Calculated properties

When a Ta atom (bonded to 1 H at 1.88 Å, 1 O at 2.06 Å and 5 N at 2.11 to 2.40 Å; bonded to the added H; 0.4 Å outside the electrode's outer plane) at H on O's site (1.9 Å into the amorphous HfO2 from the electrode's outer plane) in a stack of amorphous HfO2 between TaN(001) electrodes with 4.8 more O per nm² is calculated with LAK ΔSCF on r2SCAN geometries (remark: atoms' shifts narrowly missed their lab check; one small model of the interface; the stack has a lower, rebuilt form; includes a wider rearrangement of the stack; atoms move off their sites), the Ta 4f core-level shift relative to the free TaF5 molecule (solid BE from EF, molecular BE from E_vac) is -11.13 eV and the Ta 4f BE shift vs. the mean BE inside the defect-free electrode is 0.65 eV.